Calculated properties

Within r²SCAN, Al1 Cu2 Ni1 in P4/mmm is found to have a N(E) within ~0.2 eV of E$_{F}$ of 0.445 states/eV per atom, a Fermi-surface average of v$_{F}$ of 5.809 10⁵ m/s, an unscreened plasma energy averaged over polarisation directions of 6.533 eV, an intraband plasma energy for polarisation parallel to the basal plane of 6.983 eV, an ω$_{p}$ ∥ c of 5.526 eV and a product of resistivity and electron mean free path, averaged over directions of 7.748 10⁻¹⁶ Ω m². Within HSE, Al1 C1 Hf2 in R$\bar{3}$m is found to have a N(E) within ~0.2 eV of E$_{F}$ of 0.227 states/eV per atom, a Fermi-surface average of v$_{F}$ of 6.539 10⁵ m/s, an arithmetic mean of the Voigt and Reuss shear moduli of 102.4 GPa, a VRH-averaged elastic modulus E of 246.8 GPa, a stiffness matrix element C11 of 312.7 GPa and a stiffness matrix element C12 of 60.51 GPa.